* glassy In₂O₃, In atom (bonded to 5 O; 2.76 Å from the defect) at interstitial H (charge -1; as H on metal; nearest metals In at 1.8 Å, In at 1.9 Å, In at 2.8 Å, In at 2.9 Å and In at 3.5 Å): DFT-r2SCAN (remark: such values missed their lab check, which had only other elements; a learned potential made the glass; usually not the lowest form at this charge) quadrupole coupling C_Q of ¹¹⁵In -282 MHz, field-gradient asymmetry η 0.52